First-principles data

When thorium diffusion along the Σ11 (113)[1-10] symmetric tilt grain boundary in face-centered cubic iridium is calculated with r2SCAN (remark: this method missed its lab check), the E_seg relative to the most stable bulk Ir site (negative = bound) is -2.93 eV.
We ran r²SCAN+rVV10 on an M-phase (P21/c) HfO2 (111) film with 6 layers of metal ions and vacuum on both sides (bare, doped with 2 N for O and 1 O vacancy per 49 Å² cell, dopants in the middle layers) (remark: not checked against measurements) and found that its nitrogen doping energy ΔE for film + NH3 → doped film + H2O is 3.405 eV per N and its size of the change in the vacuum-level discontinuity caused by doping is 0.02 eV.
When W_Si in silicon-I (charge -1, spin 1/2, about D2d symmetry, nucleus: Si with 4 Si at 2.36 Å, 6.66 Å from the atom with the most spin, mean of 8 alike) is calculated with DD-PBE0 on HSE06 geometries (remark: the isotropic part lacks core polarization), the Fermi-contact hyperfine coupling a for silicon-29 is 1.71 MHz and the b(²⁹Si) (A∥ = a + 2b) is 0.04 MHz.
When Al on Si's site next to a vacancy of O in ZrSiO4 (I41/amd) (charge +1) is calculated with r2SCAN, the average partial charge from Bader analysis of 2 oxygen atoms 3.4 Å away from the defect center is -1.48 e, the q_Bader(O) for one atom 3.5 Å from the defect center is -1.50 e, the q_Bader(Zr) for one atom 3.5 Å from the defect center is 2.71 e, the average partial charge from Bader analysis of 2 oxygen atoms 3.8 Å away from the defect center is -1.50 e, the q_Bader(Si) for one atom 4.0 Å from the defect center is 3.18 e and the q_Bader(Si) for one atom 5.1 Å from the defect center is 3.18 e.
When a Ti_Hf-P_Si pair in hafnon (hafnium silicate) (charge 0, spin 1/2, about C2v symmetry, nucleus: O with 1 P at 1.52 Å, 1 Hf at 2.16 Å and 1 Ti at 2.62 Å, 2.62 Å from the atom with the most spin, mean of 2 alike) is calculated with r²SCAN on HSE06 geometries (remark: in a test radical the isotropic part was over 25% off the all-electron value), the ¹⁷O isotropic hyperfine coupling constant is -15.2 MHz and the ¹⁷O anisotropic hfi parameter (A∥ − a)/2 is -1.36 MHz.
We ran HSE06 on r²SCAN geometries on Ni_i at the Ga core of the full 60° dislocation in gallium phosphide (GaP) (F-43m) (Burgers vector 1/2⟨110⟩, line along ⟨110⟩, glide plane (111), core structure: glide set, with a 5/7 ring and a single period, one defect per 15.4 Å of line) (remark: the same calculation in r2SCAN missed its lab check in Si) and found that its defect–dislocation interaction energy, attraction counted as positive, Fermi energy 0.28 eV above the valence band edge is 0.25 eV and its defect–dislocation interaction energy, attraction counted as positive, Fermi energy 1.51 eV above the valence band edge is 0.96 eV.
When WOCl4* → WOCl3* + Cl* on the Si-terminated tetragonal WSi2(112) surface with 3.2 N(CH3)2/nm² preadsorbed (1.24 nm² cell) is calculated with harmonic transition-state theory on RPBE//rev-vdW-DF2 (remark: the layer rearranges into a higher form than its reference, and a lower one may exist; any barrier to entering the layer is left out; may be too fast, as any rise to the separated fragments isn't counted), the log10(s_r) at 300 °C, with s_r the reactive sticking coefficient without blocking by the layer is -17.1.
When Cr on Zr's site in monoclinic ZrO2 (P21/c) (charge -1, spin 3/2, about C1 symmetry, nucleus: Cr with 6 O at 1.93 to 2.23 Å, part of the defect and with the most spin) is calculated with PBEsol on HSE06 geometries (remark: not checked against measurements), the chromium-53 nuclear quadrupole coupling constant (NQCC) is 6.15 MHz.
When the etch step (*N)SiF3 + HF(g) + HF(g) → *NH + HF(g) + SiF4(g) (HF breaking the last Si-N back bond, with a second HF as the proton's relay; once the site has reacted with 2 HF; the site also has a dative bond to *NH2) on Si3N4 (amorphous, surface NH2: 4.3 nm⁻², surface NH: 4.3 nm⁻²) (at the Si that starts bonded to F at 1.61, F at 1.61, F at 1.63, N at 1.73 and N at 2.15 Å, whose 1.73 Å bond breaks, 1.16 nm² cell) is calculated with RPBE//r²SCAN+rVV10 (remark: not checked against measurements; its edge-sharing tetrahedra may be unusually reactive; one patch of a glass that a learned potential made; one site of one small amorphous model; the by-product is still bonded; the surface is metastable, as it has a lower form), the energy change on forming the adsorbed products from the separated reactants is -1.16 eV and the energy change on desorption of both gaseous product molecules is 0.07 eV.
We ran HSE06 on an In_Ga-Fe_Ga pair in hexagonal gallium nitride (net spin 5 μB at charge 0 and 4 μB at charge -1, in a metastable form at charge -1) (remark: such values missed their lab check) and found that its spectral width of the emission at T = 0 K (h⁺ capture, initial q = -1) is 0.46 eV.
When a lone W adatom on the Cr-alloyed Cu(111) surface, with Cr in 25% of top-layer sites is calculated with PBEsol (remark: not checked against measurements; functionals disagree on its spin; the added element's arrangement is assumed), the energy barrier for the exchange mechanism with a surface atom is 1.457 eV.
We ran RPBE//rev-vdW-DF2 on SiH2Cl on Ni/Si-terminated NiSi(111) with 1.9 dmap nm⁻² preadsorbed (1.54 nm² cell, dmap: 1-dimethylamino-2-propoxide) (remark: the same calculation in rev-vdW-DF2 missed its lab check on clean surfaces; the layer has a lower arrangement that the search missed; the clean surface's cell may differ in width) and found that its adsorption energy difference from the bare surface (positive if weaker) is 0.32 eV.
When a Zn atom (neighbours O at 1.93, 1.97 and 2.04 Å; H at 1.71 Å; nearest metal Zn at 2.93 Å; 1.71 Å from the defect) at an O vacancy holding one H (charge -1; as H on metal; the missing O was bonded to 4 Zn; nearest metals Zn at 1.8 Å, Zn at 1.9 Å, Zn at 2.1 Å, Zn at 2.1 Å and Ga at 3.5 Å) in amorphous In-Ga-Zn oxide (In:Ga:Zn = 5:1:6) is calculated with r2SCAN (remark: not checked against measurements; a learned potential made the glass; it may ionize in a larger cell; metals trap two of the electrons, and in HSE06 such forms are almost never as stable as charge +1; without the cell's charged background, about 0.2 eV higher per unit of positive charge; with the core hole its sign may differ), the initial-state Zn 1s binding energy relative to the average for zinc in the defect-free film is 0.55 eV and the defect-induced initial-state shift in the Zn 1s binding energy of the same atom is 0.72 eV.
When gaseous Zn(NEt2)2 (name: bis(diethylamido)zinc) is calculated with binary-encounter-Bethe (BEB) theory on G0W0 levels//ωB97X-D3(BJ) (remark: this method missed its lab check), the maximum total EI cross section is 31.6 Å².
We ran HSE06 on a V_O-Ga_Al pair in θ-alumina (charge +1, spin 1/2, on the Al site with 4 O at a mean 1.77 Å and the O site with 3 Al at a mean 1.83 Å, about Cs symmetry, nucleus: Al with 5 O at 1.83 to 1.96 Å, 3.36 Å from the atom with the most spin, mean of 2 alike) (remark: this charge is never the stable one; the isotropic part lacks core polarization) and found that its smallest-magnitude principal value of the ²⁷Al hyperfine tensor is 12.5 MHz, its ²⁷Al principal hyperfine constant A_ii (middle in magnitude) is 12.5 MHz and its largest-magnitude principal value of the ²⁷Al hyperfine tensor is 23.2 MHz.
We ran G0W0@ωB97X-D3(BJ)//ωB97X-D3(BJ) on gaseous GeH2Br (name: bromogermyl radical) (remark: not checked against measurements) and found that its binding energy of occupied level 7 counted down from the HOMO, degenerate levels counted once is 13.0 eV, its binding energy of occupied level 8 counted down from the HOMO, degenerate levels counted once is 13.4 eV, its binding energy of occupied level 9 counted down from the HOMO, degenerate levels counted once is 17.8 eV, its binding energy of occupied level 10 counted down from the HOMO, degenerate levels counted once is 18.5 eV and its binding energy of occupied level 11 counted down from the HOMO, degenerate levels counted once is 24.2 eV.
When an O atom (bonded to 2 Hf at 2.01 to 2.28 Å and 1 Zr at 2.09 Å; 3.2 Å from the defect's centre; 2.9 Å into the orthorhombic Hf0.5Zr0.5O2 from the interface) at an O vacancy (charge -2; 4.5 Å into the orthorhombic Hf0.5Zr0.5O2 from the interface) in a stack of orthorhombic Hf0.5Zr0.5O2(100) film on an amorphous SiO2 substrate is calculated with PBEsol ΔSCF on HSE06 geometries (remark: atoms' shifts narrowly missed their lab check; one small model of the interface; the alloy is an ordered stand-in), the O 1s core-level binding-energy shift relative to the mean line inside the defect-free orthorhombic Hf0.5Zr0.5O2 is -0.83 eV, the initial-state component of the O 1s BE shift with respect to the mean line in undefected orthorhombic Hf0.5Zr0.5O2 is -0.64 eV and the O 1s ΔBE, final-state part (ref. mean line inside defect-free o-Hf0.5Zr0.5O2) is -0.19 eV.
We ran binary-encounter-Bethe (BEB) theory on G0W0 levels//ωB97X-D3(BJ) on gaseous GeMe(NMe2) (name: (dimethylamido)(methyl)germanium) (remark: not checked against measurements) and found that its total electron-impact ionization cross section at 10 eV is 0.598 Å², its total electron-impact ionization cross section at 12 eV is 1.49 Å², its total electron-impact ionization cross section at 15 eV is 3.17 Å², its total electron-impact ionization cross section at 20 eV is 6.81 Å², its total electron-impact ionization cross section at 30 eV is 11.8 Å² and its total electron-impact ionization cross section at 50 eV is 15.4 Å².
When Cl_i in Ti2AlC (P6_3/mmc) (most stable site, Cl next to 2 Ti and 3 Al) is calculated with r2SCAN, the energy quantum of the softest of the three localised chlorine vibrations with the host held fixed is 28 meV, the Cl LVM energy (middle of 3 modes, fixed host) is 28 meV and the highest Cl vibrational frequency ħω in the rigid-lattice approximation is 47 meV.
When tin impurity atoms dissolved in zirconium carbide (ZrC) (Fm-3m) (rich limits set by the pure elements or spontaneous vacancies, ignoring other compounds) is calculated with RPBE on r²SCAN geometries (remark: not checked against measurements), the equilibrium interstitial diffusion activation energy Q in the Zr-rich limit, measured from its lowest-energy site is 7.21 eV and the equilibrium interstitial diffusion activation energy Q in the C-rich limit, measured from its lowest-energy site is 8.09 eV.
When the gas-phase reaction LaCp2(OtBu) → LaCp2 + OtBu is calculated with a collision-limit estimate on PBE0-D3(BJ) (remark: not checked against measurements), the upper-limit estimate of log10(k_∞ / s⁻¹) at T = 200 °C is -31.3, the upper-limit estimate of log10(k_∞ / s⁻¹) at T = 300 °C is -22.4 and the upper-limit estimate of log10(k_∞ / s⁻¹) at T = 400 °C is -16.2.
When a Ga atom (neighbours O at 1.88, 1.92, 1.93 and 1.98 Å; H at 1.66 Å; nearest metal Ga at 2.80 Å; 1.66 Å from the defect) at interstitial H (charge -1; as H on metal; nearest metals Ga at 1.7 Å, Ga at 1.9 Å, Ga at 2.7 Å, Ga at 3.3 Å and Ga at 3.4 Å) in a-Ga-Zn-O (cation ratio Ga:Zn = 5:1) is calculated with r2SCAN (remark: such values missed their lab check; a learned potential made the glass; usually not the lowest form at this charge), the C_Q (e²qQ/h) of ⁷¹Ga is -16.6 MHz and the asymmetry η_Q of the quadrupole coupling tensor is 0.29.
When a surface Mo atom (bonded to 10 Mo, and to W of the adsorbate; level with the adsorbate-free surface's top heavy atom) beside reacted W(NtBu)2(NMe2)2 (split into C10H24N3W (on Mo) and C2H6N (on Mo)) on clean Mo(110) surface (coverage 0.65 per nm²) is calculated with PBEsol ΔSCF on r²SCAN+rVV10 geometries (remark: its lab check passed, but had no case like this; other products may be lower), the Mo 3d5/2 BE (vs. E_F, one-point calibration to experiment) is 227.58 eV and the Mo 3d5/2 BE shift from the substrate signal is -0.31 eV.
When W-doped Zn2SnO4 (P4122), 6.25% W_Zn, 1.5×10²¹ cm⁻³ (periodic array of neutral dopants, site beside 6 O, at the undoped r2SCAN lattice, site symmetry 2, no spin-orbit coupling) is calculated with TASK on r²SCAN geometries (remark: the same calculation in HSE06 missed its lab check), the calculated doping-induced band gap change between the host-like band edges is 0.032 eV.